DFT results

Q: What does GW (G₀W₀@PBE) give for strontium hafnate in Amm2 (at a pressure of 10 GPa)?
A: The calculated VBM–CBM gap is 5.69 eV.
Experiment gives SrHfO3 (cubic perovskite, Pm-3m) at ambient pressure a band gap of 6.1 eV.

Q: What does GW (G₀W₀@PBE) give for BrFNa in I4/mmm?
A: The calculated VBM–CBM gap is 3.42 eV.

Q: What does r2SCAN give for InGaAl2P4 in P-4m2?
A: The calculated VBM–CBM gap is 1.89 eV.

Task: estimate the r2SCAN result for ordered Ge0.125Si0.875C in R3m.
Answer: calculated VBM–CBM gap 1.72 eV

Q: What does PBE give for thiospinel CoNi2S4 (biaxial ε∥ = -1.2%, (001) plane)?
A: The calculated VBM–CBM gap is 0.00 eV.
Experiment gives unstrained CoNi2S4 (spinel, Fd-3m) a band gap of 0 eV (metallic, no gap).

Q: What does PBE give for Ti2NbMoSi4 in Pmm2?
A: The calculated VBM–CBM gap is 0.00 eV.

Q: What does HSE06@PBE give for Li2TaNbO6 in R-3?
A: The calculated VBM–CBM gap is 4.82 eV.

Task: estimate the PBE result for Fe6Ga6Zr in Immm.
Answer: calculated VBM–CBM gap 0.00 eV

Task: estimate the PBE result for Na2MnCl4 in Pbam (-1.5% uniaxial strain along [001]).
Answer: calculated VBM–CBM gap 2.08 eV

Q: What does GW (G₀W₀@PBE) give for LaAlH6 in R-3m (+0.5% biaxial strain in the (0001) plane)?
A: The calculated VBM–CBM gap is 3.74 eV.

Q: What does r2SCAN give for CSi3Sn2 in P3m1 (biaxial ε∥ = +4.5%, (0001) plane)?
A: The calculated VBM–CBM gap is 0.00 eV.

Task: estimate the PBEsol result for AuTe2Tl in I-4m2 (-2.25% biaxial (001) strain at constant perpendicular cell length).
Answer: calculated VBM–CBM gap 0.00 eV